{"compound": "spinel Fe₂MnO₄", "space_group": "No. 227", "method": "DFT (PBE)", "max. atomic spin moment ms [μ_B]": 3.766, "observed": "ordered moment 4.6 μB (spinel, for Mn, 4.2 K, tetrahedral A-site average, about 81% Mn, rest Fe, neutron diffraction)"}
{"compound": "monoclinic Al₃GaIn₂N₆", "space_group": "No. 8", "method": "MACE-MPA-0 (machine-learned potential)", "cell volume per atom [A^3/atom]": 12.4}
{"compound": "rhombohedral AlInO₃", "space_group": "No. 155", "system": "+0.75% uniaxial deformation along [0001]", "method": "optB88-vdW", "remark": "doubtful", "hole effective mass mh* harmonically averaged over directions [mₑ]": 1.877}
{"compound": "rock-salt TiN", "space_group": "No. 225", "system": "+1.5% [110] uniaxial strain, lateral dimensions fixed", "method": "MEAM (force field)", "lowest ω_opt(Γ) (< 0 if imaginary) [cm-1]": 450.9}